Simulation summary

r²SCAN+rVV10 gives WCuNi2 in I-4m2 a D(E) averaged from about 0.2 eV below to about 0.2 eV above EF of 0.842 states/eV per atom and a mean Fermi velocity ⟨vF⟩ of 2.328 10⁵ m/s.
vdW-DF3-opt1 predicts that hexagonal ordered Ba₀.₇₅Ca₀.₂₅ in #187 has a D(E) averaged from about 0.2 eV below to about 0.2 eV above EF of 1.480 states/eV per atom.
r²SCAN-L gives Pb2GeSn in P3m1 (-2.4% biaxial strain in the (0001) plane) a D(E) averaged from about 0.2 eV below to about 0.2 eV above EF of 0.170 states/eV per atom.
r²SCAN+rVV10 predicts that trigonal S1 Se1 Te2 Ti2 in #156 has a D(E) averaged from about 0.2 eV below to about 0.2 eV above EF of 0.400 states/eV per atom, a VRH shear modulus G of 20.26 GPa, a Hill Young's modulus EH of 50.37 GPa, a single-crystal elastic constant C11 of 97.68 GPa, a single-crystal elastic constant C12 of 25.35 GPa and a single-crystal elastic constant C13 of 10.60 GPa.
rMS-RPBEl gives tetragonal C1 N2 Ta2 Zr1 in #107 a D(E) averaged from about 0.2 eV below to about 0.2 eV above EF of 0.289 states/eV per atom.
HSE06 predicts that tetragonal Al5 Nb1 Ni4 in #123 has a D(E) averaged from about 0.2 eV below to about 0.2 eV above EF of 0.264 states/eV per atom, a VRH shear modulus G of 80.59 GPa, a Hill Young's modulus EH of 208.6 GPa, a single-crystal elastic constant C11 of 242.7 GPa, a single-crystal elastic constant C12 of 126.8 GPa and a single-crystal elastic constant C13 of 140.7 GPa.
HSE06 predicts that NiPd5Ag2 in P2/m (on the lattice of Pd5PtAg2) has a D(E) averaged from about 0.2 eV below to about 0.2 eV above EF of 0.376 states/eV per atom, an electron spin polarization in an energy window around EF of -38.55 % and a highest spin moment of any atom of 1.583 Bohr magnetons.
HISS predicts that orthorhombic Rh2 Ti1 in #65 has a D(E) averaged from about 0.2 eV below to about 0.2 eV above EF of 0.414 states/eV per atom.
MS1 predicts that AgSeF6 in Fm-3m (on the lattice of AgTeF6) has a D(E) averaged from about 0.2 eV below to about 0.2 eV above EF of 0.195 states/eV per atom.
MS2 predicts that AgSc2In in Pmmm has a D(E) averaged from about 0.2 eV below to about 0.2 eV above EF of 0.686 states/eV per atom and a mean Fermi velocity ⟨vF⟩ of 3.328 10⁵ m/s.
LDA gives Ca3PdAs4 in Immm (remark: doubtful) a D(E) averaged from about 0.2 eV below to about 0.2 eV above EF of 0.295 states/eV per atom.
PBEsol predicts that cubic lutetium hexaboride in #221 has a D(E) averaged from about 0.2 eV below to about 0.2 eV above EF of 0.116 states/eV per atom.
r²SCAN+rVV10 predicts that cubic Fe5 Zr1 in #216 (under 5 GPa pressure) has a D(E) averaged from about 0.2 eV below to about 0.2 eV above EF of 0.372 states/eV per atom, an electron spin polarization in an energy window around EF of -33.53 % and a highest spin moment of any atom of 3.041 Bohr magnetons.
HSE06 predicts that tetragonal Al5 Ni1 Ru4 in #123 has a D(E) averaged from about 0.2 eV below to about 0.2 eV above EF of 0.467 states/eV per atom.
PBEsol gives SrZn in R-3m a D(E) averaged from about 0.2 eV below to about 0.2 eV above EF of 0.880 states/eV per atom, a mean Fermi velocity ⟨vF⟩ of 3.541 10⁵ m/s, an isotropically averaged Drude plasma energy of 3.582 eV, a Drude ħω_p (ab-plane component) of 3.662 eV, an unscreened plasma frequency along c of 3.416 eV and a ⟨ρλ⟩ (orientational average) of 19.11 10⁻¹⁶ Ω m².
AM05 gives Ga5As2Sb3 in R3m a D(E) averaged from about 0.2 eV below to about 0.2 eV above EF of 0.033 states/eV per atom.